Computed values

crystal & space group & functional & Fermi-level density of states [per eV per atom] \\
\hline
RhPt$_2$Cu & Cmmm & r²SCAN & 0.81 \\
Ba$_2$Zn$_4$In$_3$Ge & P-4m2 & r²SCAN & 0.44 \\
BaRhSn$_3$ & I4mm & r²SCAN & 0.38 \\
Ca$_2$NiRuGe$_2$ & P-4m2 & r²SCAN & 0.56 \\
ζ-Mn$_2$N & - & r²SCAN & 0.35 \\
hexagonal NbB$_2$ & - & r²SCAN & 0.33 \\
Sc$_3$ZrMn$_8$ & P1 & r²SCAN & 0.81 \\
Pt2Al & Pmma & r²SCAN & 0.17 \\